At the DFT (PBEsol) level, Cu2GaBiO6 (R3) shows a shear modulus (Hill average) of 42.13 GPa, a Young's modulus (Hill average) of 115.2 GPa, an elastic constant C11 of 242.1 GPa, an elastic constant C12 of 153.9 GPa, an elastic constant C13 of 100.2 GPa and an elastic constant C33 of 162.7 GPa. At the GFN1-xTB (tight binding) level, Ag8Ga (I4/mmm) shows a shear modulus (Hill average) of 17.30 GPa, a Young's modulus (Hill average) of 49.02 GPa, an elastic constant C11 of 117.5 GPa, an elastic constant C12 of 81.25 GPa, an elastic constant C13 of 93.02 GPa and an elastic constant C33 of 113.5 GPa.